Task: estimate the PET-OMAD-S (machine-learned potential) result for zincblende magnesium telluride (-1% strain applied along the [110] axis).
Answer: strain energy per atom 0.282 meV atom⁻¹ and uniaxial tensile stress (negative in compression) -0.266 GPa

Task: estimate the LDA+SOC result for MgScTi in I4mm, #107.
Answer: mean atomic volume 19.7 A^3/atom

Q: What does revTPSS give for Li2Na2O4Sn in C2/m, #12?
A: The electron effective mass is 0.38 m_e.

Q: What does PBEsol give for Ta2MoCN2 in Pm?
A: The bulk resistivity at room temperature is 19.6 μΩ-cm.